{"formula": "amorphous In-Ga oxide (In:Ga = 1:1)", "case": "O atom (bonded to 1 In and 2 Ga; 3.52 Å from the defect) at an O vacancy with one H 3.4 Å away (charge -1; as H on metal; the missing O was bonded to 3 In and 1 Ga; the metals nearest to the vacant site are In at 1.5 Å, In at 2.0 Å, Ga at 2.2 Å, In at 3.3 Å and Ga at 3.6 Å)", "xc": "r²SCAN", "remark": "not checked against measurements; a learned potential made the glass; metals trap two of the electrons, and in HSE06 such forms are almost never as stable as charge +1; without the cell's charged background, about 0.2 eV higher per unit of positive charge; with the core hole its sign may differ", "O 1s binding energy shift in the initial-state approximation, relative to the O mean in the pristine film [eV]": -0.12, "O 1s binding energy shift in the initial-state approximation, relative to the same atom without the defect [eV]": 0.14}
{"formula": "a free-standing (0001) film of 7 cation layers cut from wurtzite (P63mc) ZnO", "case": "2×2 cell, with 2 × (OH⁻ added on the positive face and H⁺ added on the negative face), doped with 1 Ca for Zn per 36 Å² cell, dopants in the outermost cation layer at the polarization's positive face", "xc": "LDA on r²SCAN+rVV10 geometries", "remark": "not checked against measurements", "solution energy (taking up rock-salt CaO and giving off wurtzite ZnO) [eV per Ca]": -0.551}
{"formula": "cleavage of the Ta–O bond by aqueous HF2⁻ in the TaO(OH)2-OTaO(OH)2 cluster model of Ta2O5", "case": "6 extra explicit H2O, [etchant] = 1 M, incoming ligand coordinates to the metal first", "xc": "LC-ωPBE-D3(BJ)/SMD//B3LYP-D4", "remark": "this method missed its lab check; the change with temperature is unreliable; rough, as its top isn't a saddle; the metal has fewer neighbors than in many solids, so may react far more easily than its film; the metal may hold too few waters; ωB97M-V's barriers on metals are below measured ones; forms with a further bridge, which can be much lower, were left out", "base-10 logarithm of the per-bond Eyring rate in s⁻¹ at 80 °C and an etchant concentration of 1 mol L⁻¹": 2.9}
{"formula": "short-circuited Mo(110)/Hf0.5Zr0.5O2(001)/Mo(110) capacitor with a polar Pca2_1 film", "case": "single-domain ordered alloy 8 cation planes thick, atomically sharp interfaces, body-centered cubic molybdenum strained to the film, top contact with scandium replacing every outermost cation and 1/2 oxygen removed per replaced cation, polarization measured from cubic fluorite and directed toward that contact", "xc": "r²SCAN+rVV10", "remark": "not checked against measurements; the film became distorted at an interface", "top-contact Schottky barrier for electrons minus that of the stoichiometric contact [eV]": -0.69}
{"formula": "gaseous SiH3(SMe)", "case": "name: (methanethiolato)silane", "xc": "binary-encounter-Bethe (BEB) theory on Hartree-Fock orbitals with an ωB97M-V threshold", "remark": "this method missed its lab check", "total electron ionization (EI) cross-section maximum [Å²]": 10.9}
{"formula": "bare wurtzite ZnO(10-10)", "case": "ligand transfer O* + GeF4 → O-GeF3* + F*, which hands F to a top Zn atom (originally bonded to 3 O), 1.34 nm² cell", "xc": "r²SCAN+rVV10", "remark": "the saddle covers only a later part of the step", "ZPE correction to Ea (from the adsorbed state) [eV]": -0.02, "difference in zero-point vibrational energy between the transition state and the separated reactants [eV]": 0.01}
{"formula": "surface reaction SiHCl3_ad → SiCl3_ad + H_ad on Si-terminated Mo3Si(110) in the presence of 8.9 coadsorbed C per nm²", "case": "simulation cell of 1.35 nm² in the surface plane", "xc": "optB88-vdW//rev-vdW-DF2", "remark": "the same calculation in rev-vdW-DF2 missed its lab check on clean surfaces' barriers; the surface itself rearranges; may include a further rebuilding of the surface", "forward activation barrier from the adsorbed reactant [eV]": 0.63}
{"formula": "bare Nb(110) surface", "case": "ordered monolayer of the carboxylic acid C5H10O2 (R-COOH → RCOO* + ½ H2, R = butyl)", "xc": "r²SCAN+rVV10 on rev-vdW-DF2 geometries", "remark": "not checked against measurements; a small difference, which magnifies errors; at one density or more, a carboxylate has bent over, and binds through its carbon too", "ΔE_rxn per additional molecule for a coverage change from 3.72 to 4.34 nm⁻² (exothermic if negative) [eV]": -3.3, "ΔE_rxn per additional molecule for a coverage change from 4.34 to 5.21 nm⁻² (exothermic if negative) [eV]": -2.7}
{"formula": "V_O–H complex near the a-HfO2/a-Al2O3 interface", "case": "a-Al2O3 side of interface 1, d = 0.9 Å", "xc": "HSE06", "remark": "one site in one model", "M_tot (spin) for charge state 0 [Bohr magnetons]": 1, "H–Al bond length, the shortest bond of the H atom, in charge state 0 [Å]": 1.705, "IAO charge on the hydrogen atom (q = 0) [e]": -0.26, "largest Hirshfeld-projected spin on any one atom, an Hf atom, charge state 0 [Bohr magnetons]": 0.58}
{"formula": "the gas-phase dissociative ionization e⁻ + IrCp(CO) → Ir(CO)⁺ + Cp + 2 e⁻", "xc": "CCSD(T)//ωB97X-D3(BJ)", "remark": "not checked against measurements; a large triples correction; a ground state's spin is unsure", "0 K thermochemical threshold energy [eV]": 11.87}
{"formula": "Cu(P(CH3)3)(acac) adsorbed on Al/Cu-terminated θ-CuAl2(101)", "case": "acac: acetylacetonate", "xc": "detailed balance with unit sticking on rev-vdW-DF2", "remark": "this method missed its lab check on binding energies; some starts fell apart, so it may be short-lived", "lg(k_des/s⁻¹) at T = 200 °C": -9.1, "lg(k_des/s⁻¹) at T = 300 °C": -4.3, "lg(k_des/s⁻¹) at T = 400 °C": -0.9}
{"formula": "monoclinic HfO2", "sg": "P2_1/c", "case": "sulfur-yttrium pair (SO–YHf), charge 0, spin 1/2, on the O site with 3 Hf at a mean 2.08 Å, about C1 symmetry, nucleus: O with 3 Hf at 2.08 to 2.15 Å, 2.56 Å from the atom with the most spin", "xc": "r²SCAN on HSE06 geometries", "remark": "this charge is never the stable one; in a test radical the isotropic part was over 25% off the all-electron value", "isotropic ¹⁷O hyperfine constant A_iso [MHz]": -9.41, "¹⁷O dipolar hyperfine coupling T (A∥ = a_iso + 2T) [MHz]": -6.32}
{"formula": "α-quartz SiO2", "sg": "P3221", "case": "S on O's site next to a vacancy of O, charge -1, spin 1/2, about C1 symmetry, nucleus: Si with 4 O at 1.58 to 1.62 Å, 5.18 Å from the atom with the most spin", "xc": "PBEsol on HSE06 geometries", "remark": "a lower, rearranged state exists", "Voronoi atomic spin population ρ [electrons]": 0.008}
{"formula": "zinc-blende GaAs", "sg": "F-43m", "case": "Si on As's site next to a vacancy of As, charge +1, spin 1/2, about Cs symmetry, nucleus: Si with 4 Ga at 2.35 to 2.42 Å, part of the defect, 6.15 Å from the atom with the most spin", "xc": "PBEsol on HSE06 geometries", "remark": "this charge is never the stable one", "Voronoi atomic spin population ρ [electrons]": 0.003}
{"formula": "the reaction Ta(CH3O)5* → Ta(CH3O)4* + CH3O* on N-terminated ε-TaN(10-11)", "xc": "harmonic transition-state theory on optB88-vdW//rev-vdW-DF2", "remark": "the same calculation in rev-vdW-DF2 missed its lab check on barriers", "log10(k1/s⁻¹), forward step, T = 200 °C": 8.4, "log10(k1/s⁻¹), forward step, T = 300 °C": 9.1, "log10(k1/s⁻¹), forward step, T = 400 °C": 9.7, "log10 of the reverse rate constant in s⁻¹ at 300 °C, per site at unit coverages": -2.3, "reactive sticking coefficient at 300 °C (log10)": 0.0}
{"formula": "GaF3(01-12) (5-fold-coordinated site)", "case": "reaction Ga* + NMe3(g) → Ga(NMe3)* at a top Ga atom (originally bonded to 5 F), lateral cell area of 2.01 nm²", "xc": "RPBE//r²SCAN+rVV10", "remark": "not checked against measurements", "reaction energy of the ligand's uptake [eV]": -0.52}